| crystal | space group | system | functional | remark | result |
|---|---|---|---|---|---|
| titanium trialuminide | #139 | iridium substitutional on aluminum (Ir_Al), lowest-energy inequivalent site, rich limits bounded by the elemental phases or spontaneous vacancy formation, competing compounds not considered | RPBE on r²SCAN geometries | not checked against measurements | solution energy (Ti-rich, Ir from bulk Ir) -0.93 eV; solution energy (Al-rich, Ir from bulk Ir) -0.41 eV |
| Ta5N6 | P63/mcm | Cu on N's site | DFT (r2SCAN) | not checked against measurements; the ideal crystal is unstable in this method | solution energy (against bulk Cu and N2) 3.62 eV |
| amorphous SiOCN containing 11 atomic percent hydrogen (modeled as Si40O40N18C10H14) | - | one Xe atom, lowest-energy solute site in one amorphous cell, centred 2.84 Å from the nearest atom of the solute-free host, minimum solute–host separation r(Xe–H) = 2.87 Å | r²SCAN on r²SCAN+rVV10 geometries | not checked against measurements; the glass is a bond-switching model | solution energy (from the free gas, negative if bound) 0.00 eV |
| hydrogenated amorphous carbon (a-C:H, 36 at.% H, C96H54 cell) | - | one H2O molecule, most stable site in a single supercell, center 2.55 Å from the nearest unperturbed host atom, shortest guest–host distance d(H–H) = 2.18 Å | r²SCAN on r²SCAN+rVV10 geometries | not checked against measurements; the glass is a bond-switching model; for the intact gas, which may also react with the glass | solution energy (from the free gas, negative if bound) -0.38 eV |
| Ru atom inserted into amorphous Al2SiO5 | - | q = +3, midgap Fermi level, mean over the most stable site in each supercell | PBEsol on r²SCAN geometries | not checked against measurements; a learned potential made the glass | solution energy (against bulk Ru) 6.15 eV; solution energy (against a free Ru atom) -1.62 eV |
| amorphous SiO2 of low density | - | one NH3 molecule, at one cell's lowest site, centred 2.4 Å from the nearest atom of the undisturbed glass, closest contact N to Si 2.03 Å | r²SCAN on r²SCAN+rVV10 geometries | not checked against measurements; the glass is a bond-switching model | solution energy (from the free gas, negative if bound) -0.54 eV |
| BPSG (Si28B6P4O75 model, Si:B:P = 14:3:2) | - | one H2O molecule, lowest-energy solute site in one amorphous cell, centred 2.32 Å from the nearest atom of the solute-free host, minimum solute–host separation r(H–O) = 1.54 Å | PBE0-D3(BJ) on r²SCAN+rVV10 geometries | not checked against measurements; the glass is a bond-switching model | solution energy (from the free gas, negative if bound) -0.91 eV |
| cobalt disilicide | #225 | ruthenium substitutional on silicon (Ru_Si), rich limits from the elemental reference phases or the onset of spontaneous vacancy formation, neglecting secondary compound phases | optB86b-vdW on r²SCAN geometries | not checked against measurements | solution energy (Co-rich, Ru from bulk Ru) 0.13 eV; solution energy (Si-rich, Ru from bulk Ru) 0.80 eV |
| ruthenium monoaluminide | #221 | carbon at an interstitial site (C_i), lowest-energy site, C coordinated by 2 Al and 4 Ru, C referenced to diamond | RPBE on rescaled r²SCAN geometries | not checked against measurements | solution energy (without zero-point energy) 1.18 eV |
| sp²-bonded amorphous phase of BN | - | one HCl molecule, lowest-energy solute site in one amorphous cell, centred 2.63 Å from the nearest atom of the solute-free host, minimum solute–host separation r(H–N) = 1.47 Å | rev-vdW-DF2 on r²SCAN+rVV10 geometries | not checked against measurements; the glass is a bond-switching model; for the intact gas, which may also react with the glass | solution energy (from the free gas, negative if bound) -0.12 eV |
| extra copper atom in a borosilicate glass with four B to 15 Si atoms | - | q = -1, midgap Fermi level, mean over the most stable site in each supercell | DD-PBE0 on r²SCAN geometries | not checked against measurements; the glass is a bond-switching model | solution energy (against a free Cu atom) 3.05 eV |
| Ru atom inserted into amorphous AlN | - | q = +4, midgap Fermi level, mean over the most stable site in each supercell | HSE06 on r²SCAN geometries | not checked against measurements; a learned potential made the glass | solution energy (against a free Ru atom) 0.79 eV |
| scandium trialuminide | #221 | indium substitutional on aluminum (In_Al), rich limits from the elemental reference phases or the onset of spontaneous vacancy formation, neglecting secondary compound phases | DFT (r2SCAN) | not checked against measurements | solution energy (Al-rich, In from bulk In) 0.41 eV; solution energy (Sc-rich, In from bulk In) -0.25 eV |
| Ti2CN | I41/amd | Mo on Ti's site, an ordered alloy | PBEsol on r²SCAN geometries | not checked against measurements | solution energy (against bulk Mo and bulk Ti) 2.27 eV |
| interstitial Na in Si-rich a-SiN:H (13 at.% H) | - | charge state q = 0, lowest-energy site per supercell, averaged over supercells | DD-PBE0 on r²SCAN geometries | not checked against measurements; the glass is a bond-switching model; charge or spin leaves the guest in some cells | solution energy (against a free Na atom) -0.98 eV |
| one Al atom dissolved in the fluorosilicate dielectric (SiOF) with 7% F | - | q = +2, midgap Fermi level, mean over the most stable site in each supercell | PBEsol on r²SCAN geometries | not checked against measurements; the glass is a bond-switching model | solution energy (against bulk Al) 3.25 eV; solution energy (against a free Al atom) -0.56 eV |